{"compound": "Pt6SnPb5", "space_group": "R32, #155", "method": "DFT-r2SCAN", "volume [Å³ per atom]": 22.0}